Si(100)-(2×1) with two Cl atoms per dimer, one at each end, surface Si atom (bonded to Cl and 3 Si, and to N of the adsorbate; 1.8 Å below the adsorbate-free surface's top heavy atom) beside intact adsorbed BuNH2, θ = 0.85 nm⁻² by PBEsol ΔSCF on r2SCAN+rVV10 geometries → Si 2p3/2 BE (vs. E_vac of the adsorbate-free surface, one-point calibration to experiment) 106.13 eV, silicon 2p3/2 core-electron binding energy shift (ΔCEBE) from the same level in the substrate 1.12 eV
pristine surface of amorphous InGaZnO4, Si atom (bonded to 4 F, and to 2 O of the surface) of intact adsorbed SiF4, θ = 0.86 nm⁻² by HSE06 ΔSCF on r2SCAN+rVV10 geometries (remark: its lab check passed, but had no case like this; one small patch, and a learned potential made the glass) → Si 2p3/2 BE (vs. E_vac of the adsorbate-free surface, one-point calibration to experiment) 109.41 eV
β-Si3N4(0001) with 6.0 NH2 and 6.0 NH per nm², Si atom (in C4H13N2Si; bonded to H and 2 N, and to N of the surface) of the adsorbed product of the step N-H* + SiH(NMe2)3 → N-SiH(NMe2)2* + HNMe2, coverage 0.67 per nm² by PBEsol ΔSCF on r2SCAN+rVV10 geometries (remark: its lab check passed, but had no case like this; the product may have lower forms) → Si 2p3/2 BE (vs. E_vac of the adsorbate-free surface, one-point calibration to experiment) 105.01 eV, silicon 2p3/2 core-electron binding energy shift (ΔCEBE) from the same level in the substrate 0.46 eV
bare C54-TiSi2(001), surface Si atom (bonded to 2 Si and 2 Ti, and to N of the adsorbate; 1.1 Å above the adsorbate-free surface's top heavy atom) beside reacted Sn(NMe2)4 (split into C2H6NSn (on Si and Ti), 2 × C2H6N (on Ti) and C2H6N (on Si)), coverage 0.64 per nm² by r2SCAN ΔSCF on r2SCAN+rVV10 geometries (remark: its lab check passed, but had no case like this; the thin slab distorts; the surface is metastable, as it has a lower form; other products may be lower) → Si 2p3/2 binding energy (referenced to the Fermi level, calibrated to one measured line) 99.32 eV, silicon 2p3/2 core-electron binding energy shift (ΔCEBE) from the same level in the substrate 0.35 eV, initial-state contribution to the Si 2p3/2 core-level shift relative to the substrate peak 0.19 eV, final-state relaxation term in BE(Si 2p3/2) − BE(substrate Si 2p3/2) 0.16 eV
Si-terminated bare CoSi2(111) surface (outermost trilayer Si-Co-Si), surface Si atom (bonded to 3 Co and 3 Si, and to F of the adsorbate; 0.6 Å above the adsorbate-free surface's top heavy atom) beside reacted MoF6 (split into F4Mo (on Co and Si) and 2 × F (on Si)), θ = 0.91 nm⁻² by RPBE ΔSCF on r2SCAN+rVV10 geometries (remark: its lab check passed, but had no case like this; other products may be lower) → Si 2p3/2 binding energy (referenced to the Fermi level, calibrated to one measured line) 100.47 eV, silicon 2p3/2 core-electron binding energy shift (ΔCEBE) from the same level in the substrate 0.98 eV
bare Pnma-NiSi(010) (shortest cell edge along b), surface Si atom (bonded to 4 Ni and Si, and to Cl of the adsorbate; 0.1 Å above the adsorbate-free surface's top heavy atom) beside reacted HCl (split into Cl (on Si) and H (on Si)), θ = 0.89 nm⁻² by PBEsol ΔSCF on r2SCAN+rVV10 geometries (remark: its lab check passed, but had no case like this; the thin slab distorts; the surface is metastable, as it has a lower form; other products may be lower) → Si 2p3/2 binding energy (referenced to the Fermi level, calibrated to one measured line) 100.00 eV, silicon 2p3/2 core-electron binding energy shift (ΔCEBE) from the same level in the substrate 0.23 eV
hydrogen-passivated Si0.5Ge0.5(100)-2×1 surface (one H on each dimer atom), surface Si atom (bonded to Si and 2 Ge, and to Hf of the adsorbate; 0.1 Å above the adsorbate-free surface's top heavy atom) beside the adsorbed product of the step Si-H* + Hf(NMe2)4 → Si-Hf(NMe2)3* + HNMe2, θ = 0.82 nm⁻² by r2SCAN ΔSCF on r2SCAN+rVV10 geometries (remark: its lab check passed, but had no case like this; one random arrangement of the alloy; the product may have lower forms) → Si 2p3/2 BE (vs. E_vac of the adsorbate-free surface, one-point calibration to experiment) 103.53 eV, silicon 2p3/2 core-electron binding energy shift (ΔCEBE) from the same level in the substrate -0.43 eV, initial-state contribution to the Si 2p3/2 core-level shift relative to the substrate peak -0.46 eV, final-state relaxation term in BE(Si 2p3/2) − BE(substrate Si 2p3/2) 0.03 eV
α-cristobalite SiO2(101) with 4.9 single silanols per nm², surface Si atom (bonded to 3 O, and to O of the adsorbate; 1.8 Å below the adsorbate-free surface's top heavy atom) beside reacted HCHO (turned into CH3O2 (with OH from the slab, on Si)), coverage 0.61 per nm² by r2SCAN ΔSCF on r2SCAN+rVV10 geometries (remark: its lab check passed, but had no case like this; other products may be lower) → Si 2p3/2 BE (vs. E_vac of the adsorbate-free surface, one-point calibration to experiment) 108.55 eV, silicon 2p3/2 core-electron binding energy shift (ΔCEBE) from the same level in the substrate -0.10 eV, initial-state contribution to the Si 2p3/2 core-level shift relative to the substrate peak -0.10 eV, final-state relaxation term in BE(Si 2p3/2) − BE(substrate Si 2p3/2) 0.00 eV
gaseous (diethylamino)trimethylsilane (SiMe3(NEt2)), Si atom (bonded to N and 3 C), molecule in isolation by RPBE ΔSCF on r2SCAN+rVV10 geometries → Si 2p3/2 core-electron binding energy (CEBE) relative to vacuum after calibration to a single measured line 105.68 eV, Si 2p3/2 BE shift from Si with 4 bonded H neighbors in SiH4 vapor -1.42 eV
clean TiN(100), Si atom (in C3H7Cl2Si; bonded to C and 2 Cl, and to Ti of the surface) of reacted Si(nPr)Cl3 (split into C3H7Cl2Si (on Ti) and Cl (on Ti)), θ = 0.86 nm⁻² by r2SCAN ΔSCF on r2SCAN+rVV10 geometries (remark: its lab check passed, but had no case like this; other products may be lower) → Si 2p3/2 binding energy (referenced to the Fermi level, calibrated to one measured line) 101.14 eV
ZrO2(-111) (monoclinic, hydroxylated, bridging OH at 4.5 nm⁻²), Si atom (in SiH2; bonded to 2 H, and to 2 O of the surface) of reacted SiH2Cl2 (split into SiH2 (on O) and 2 × Cl (on Zr)), θ = 0.75 nm⁻² by PBEsol ΔSCF on r2SCAN+rVV10 geometries (remark: its lab check passed, but had no case like this; other products may be lower) → Si 2p3/2 BE (vs. E_vac of the adsorbate-free surface, one-point calibration to experiment) 106.20 eV
p(2×2)-O/Ir(111) (0.25 ML, fcc hollow), Si atom (in Cl2Si; bonded to 2 Cl, and to O and Ir of the surface) of reacted Si2Cl6 (split into Cl2Si (on Ir and O), Cl3OSi (with O from the slab, on Ir) and Cl (on Ir)), θ = 0.98 nm⁻² by r2SCAN ΔSCF on r2SCAN+rVV10 geometries (remark: its lab check passed, but had no case like this; other products may be lower) → Si 2p3/2 binding energy (referenced to the Fermi level, calibrated to one measured line) 101.47 eV
clean NiAl(110), Si atom (bonded to 3 H, and to 2 Ni of the surface) of intact adsorbed SiH3, θ = 1.08 nm⁻² by r2SCAN ΔSCF on r2SCAN+rVV10 geometries (remark: its lab check passed, but had no case like this) → Si 2p3/2 binding energy (referenced to the Fermi level, calibrated to one measured line) 99.67 eV
hydroxylated wurtzite ZnO(0001), with 5.6 bridging OH per nm², Si atom (in C3H9Si; bonded to 3 C, and to O of the surface) of reacted SiMe3Cl (split into C3H9Si (on O) and Cl (on Zn)), coverage 0.92 per nm² by PBEsol ΔSCF on r2SCAN+rVV10 geometries (remark: its lab check passed, but had no case like this; the slab has an unscreened polarization field; the slab's own field lowers the top's lines by roughly 0.2 eV against the substrate's; other products may be lower) → Si 2p3/2 BE (vs. E_vac of the adsorbate-free surface, one-point calibration to experiment) 103.52 eV
(2×2)-O/Ru(0001) (0.25 ML, hcp hollow), Si atom (bonded to 2 Cl, and to O and Ru of the surface) of intact adsorbed SiCl2, θ = 0.99 nm⁻² by PBEsol ΔSCF on r2SCAN+rVV10 geometries (remark: its lab check passed, but had no case like this; a bond of the surface opens) → Si 2p3/2 binding energy (referenced to the Fermi level, calibrated to one measured line) 100.81 eV
gaseous (bis(trimethylsilyl)amido)diethylindium (InEt2(hmds)), Si atom (bonded to N and 3 C; one of 2 alike), molecule in isolation by HSE06 ΔSCF on r2SCAN+rVV10 geometries (remark: its lab check passed, but lacked some of these elements) → Si 2p3/2 core-electron binding energy (CEBE) relative to vacuum after calibration to a single measured line 105.48 eV, Si 2p3/2 BE shift from Si with 4 bonded H neighbors in SiH4 vapor -1.62 eV
gaseous (dimethylamino)trimethylsilane (SiMe3(NMe2)), Si atom (bonded to N and 3 C), molecule in isolation by PBEsol ΔSCF on r2SCAN+rVV10 geometries → Si 2p3/2 core-electron binding energy (CEBE) relative to vacuum after calibration to a single measured line 105.86 eV, Si 2p3/2 BE shift from Si with 4 bonded H neighbors in SiH4 vapor -1.24 eV
gaseous fluorotrimethylsilane (SiMe3F), Si atom (bonded to F and 3 C), molecule in isolation by RPBE ΔSCF on r2SCAN+rVV10 geometries → Si 2p3/2 core-electron binding energy (CEBE) relative to vacuum after calibration to a single measured line 106.94 eV, Si 2p3/2 BE shift from Si with 4 bonded H neighbors in SiH4 vapor -0.16 eV
bare Ge(100), with buckled dimers (p(2×2)), Si atom (bonded to N and 3 C) of intact adsorbed SiMe3(NMe2), coverage 0.78 per nm² by HSE06 ΔSCF on r2SCAN+rVV10 geometries (remark: its lab check passed, but had no case like this) → Si 2p3/2 BE (vs. E_vac of the adsorbate-free surface, one-point calibration to experiment) 106.28 eV
W(110) (clean surface), Si atom (in Cl2Si; bonded to 2 Cl, and to 4 W of the surface) of reacted Si2Cl6 (split into ClSi (on W), Cl2Si (on W) and 3 × Cl (on W)), θ = 0.88 nm⁻² by RPBE ΔSCF on r2SCAN+rVV10 geometries (remark: its lab check passed, but had no case like this; other products may be lower) → Si 2p3/2 binding energy (referenced to the Fermi level, calibrated to one measured line) 100.17 eV
Mo(110) with half a monolayer of O adsorbed at three-fold hollows in a (2×1) pattern, Si atom (bonded to 4 F, and to O of the surface) of intact adsorbed SiF4, θ = 0.89 nm⁻² by r2SCAN ΔSCF on r2SCAN+rVV10 geometries (remark: its lab check passed, but had no case like this; partly dissociated, with a bond stretched by over 18%; at best metastable, as a reacted form is lower) → Si 2p3/2 binding energy (referenced to the Fermi level, calibrated to one measured line) 103.41 eV
gaseous bis(dimethylamino)silane (SiH2(NMe2)2), Si atom (bonded to 2 H and 2 N), molecule in isolation by RPBE ΔSCF on r2SCAN+rVV10 geometries → Si 2p3/2 core-electron binding energy (CEBE) relative to vacuum after calibration to a single measured line 106.26 eV, Si 2p3/2 BE shift from Si with 4 bonded H neighbors in SiH4 vapor -0.84 eV